Simulation summary

r²SCAN gives monoclinic Gd₅Te₇ (C2/m) a formation energy per atom of -1.65 eV per atom. r2SCAN+rVV10 predicts that Pb3SnTe4 (P4/mmm) has a formation energy per atom of -0.43 eV per atom. r2SCAN+U predicts that monoclinic Sr₇Cu₈PdO₁₆ (C2/m) has a formation energy per atom of -1.76 eV per atom. r²SCAN gives orthorhombic TaPd₂ (Immm) a formation energy per atom of -0.46 eV per atom. r²SCAN gives orthorhombic Nb₁₅OsB₁₆ (Cmm2) a formation energy per atom of -0.79 eV per atom. r²SCAN predicts that B19 WIr has a formation energy per atom of -0.30 eV per atom. r2SCAN+D4 gives Nb3Te4S2 (C2/m) a formation energy per atom of -0.77 eV per atom. r²SCAN predicts that Pd3Sn2 (Ibam) has a formation energy per atom of -0.42 eV per atom. r²SCAN gives rhombohedral Cs₃CuS₂ (R-3c) a formation energy per atom of -1.09 eV per atom. HSE06+D3 gives tetragonal AgMg₂GaTe₄ (I-42m) a formation energy per atom of -0.63 eV per atom. r²SCAN gives cubic Mg₃NF₃ (Pm-3m) a formation energy per atom of -2.81 eV per atom. r²SCAN predicts that cubic Be₁₅MnS₁₆ (I-43m) has a formation energy per atom of -1.20 eV per atom. r2SCAN+U gives Ca8La8Fe8Sn7SbO48 (P1) a formation energy per atom of -2.67 eV per atom. r2SCAN+U+rVV10 predicts that triclinic SrCuO₂(O₂) (P-1) has a formation energy per atom of -1.32 eV per atom. r²SCAN predicts that Zr5Si3N (P63/mcm) has a formation energy per atom of -1.17 eV per atom. r²SCAN predicts that CaCu2SiSe2S2 (C2) has a formation energy per atom of -0.90 eV per atom.